gallium nitride, Si substitutional on N, charge 0, Cs but nearly C3v symmetry by PBEsol at r2SCAN's lattice → mean distance from Si to 4 Ga neighbours (for the defect's Si) 2.236 Å